First-principles data

## Mg-doped m-ZrO$_{2}$ (P21/c), 3.12 cat% Mg, with 1.56% compensating O vacancies, clamped to the polar phase's (001) plane at -1% biaxial strain, in its own lowest orientation, one quasi-random Zr31MgO63 cell
r²SCAN+rVV10 results
remark: not checked against measurements
one third of the trace of the static dielectric tensor at fixed strain: 18.7
static ε^S$_{33}$ in the film frame, long axis along the normal and twofold axis in the plane: 16.0
mean electronic dielectric constant: 4.83
smallest principal component of the clamped static dielectric tensor: 15.8
middle principal static relative permittivity at fixed strain: 20.0
maximum principal static dielectric constant, strain-clamped: 20.4